Simulation summary

Ni₂Y₂Te in P6̄m2 by r2SCAN -> computed Eg^SOC 0.00 eV
TiCuAgTe₃ in C2/m by r²SCAN+rVV10 -> V/N 24.6 A^3/atom